## Mg2RhGeSi in C2/m, No. 12
r²SCAN results
remark: metallic, and in good metals electrons carry most of the heat
bulk over shear modulus: 2.11
longitudinal sound speed: 5.66 km/s
transverse sound speed: 3.05 km/s
mean sound speed: 3.40 km/s
Debye temperature: 394 K
minimum lattice thermal conductivity: 0.99 W/(m K)

## K2NaMnO4 in Fddd
r2SCAN+U results
bulk over shear modulus: 1.86
longitudinal sound speed: 5.05 km/s
transverse sound speed: 2.83 km/s
mean sound speed: 3.15 km/s
Debye temperature: 375 K
minimum lattice thermal conductivity: 0.96 W/(m K)